Computed values

gas-phase reaction cyclo[C(CHCH2)CHCHCHCHCH] → cyclo[C(CCH2)CHCHCHCHCH] + H | a collision-limit estimate on ωB97M(2)//PBE0-D3(BJ) with Lindemann falloff (remark: not checked against measurements) | lg(k_upper / s⁻¹) at 300 °C, 100 Pa of N₂: -22.6
the gas-phase reaction Ru(cymene)(chd) → Ru(cyclo[C(CH3)CHCHC(CHCH3)CHCH])(chd) + CH3, chd: 1,3-cyclohexadiene, cymene: p-cymene | a collision-limit estimate on r²SCAN-D4//PBE0-D3(BJ) with Lindemann falloff (remark: not checked against measurements) | lg(k_upper / s⁻¹) at 300 °C, 100 Pa of N₂: -6.4
gas-phase reaction Si2H6 → SiH4 + SiH2 | transition-state theory on ωB97M(2)//ωB97M-V with Lindemann falloff (remark: the same calculation in ωB97M-V missed its lab check on main-group rates; the saddle lies below the separated products) | lg(k_upper / s⁻¹) at 300 °C, 100 Pa of N₂: -4.1
gas-phase reaction cyclo[CH2CH2CH2CH2CHCH] → cyclo[CH2CH2CHCH2CHCH] + H | a collision-limit estimate on r²SCAN-D4//PBE0-D3(BJ) with Lindemann falloff (remark: not checked against measurements) | lg(k_upper / s⁻¹) at 300 °C, 100 Pa of N₂: -17.6
gas-phase reaction AlH(CH3)2 → Al(CH3)2 + H | a collision-limit estimate on CCSD(T)//PBE0-D3(BJ) with Lindemann falloff (remark: not checked against measurements) | lg(k_upper / s⁻¹) at 300 °C, 100 Pa of N₂: -16.3
gas-phase reaction Co(iPr-amd)2 → Co(iPr-amd) + iPr-amd, iPr-amd: N,N'-diisopropylacetamidinate | a collision-limit estimate on ωB97M(2)//PBE0-D3(BJ) with Lindemann falloff (remark: not checked against measurements) | lg(k_upper / s⁻¹) at 300 °C, 100 Pa of N₂: -16.3
gas-phase reaction SiCl3N(C(CH3)(NCH3))(CH3) → SiCl3NC(CH3)(NCH3) + CH3 | a collision-limit estimate on r²SCAN-D4//PBE0-D3(BJ) with Lindemann falloff (remark: not checked against measurements) | lg(k_upper / s⁻¹) at 300 °C, 100 Pa of N₂: -9.4
gas-phase reaction Al(C2H5)2Cp → Al(C2H5)(CH2)Cp + CH3 | a collision-limit estimate on CCSD(T)//PBE0-D3(BJ) with Lindemann falloff (remark: not checked against measurements) | lg(k_upper / s⁻¹) at 300 °C, 100 Pa of N₂: -11.8